Calculated properties

TPSS predicts that a 2D sheet of ordered W0.5Mo0.5S2 has an EA of 4.0 eV.

DFT (PBEsol) gives neutral Li in an interstitial position in ordered Hf0.5Zr0.5O2 in Pmma, orthorhombic (periodic cell with 24 atoms) a largest atomic shift in the host crystal of 0.329 Å.

optB88-vdW gives the (110) surface of GeAlAsSe in P4/mmm (8.2 Å film) an electron work function of 4.2 eV.

r²SCAN+rVV10 predicts that beryllium mercury zinc telluride (BeHgZn2Te4) in Pm, monoclinic has a calculated widest band gap in the vicinity of the Fermi level of 1.294 eV and a calculated energy separation between the highest filled and lowest empty states of 1.294 eV.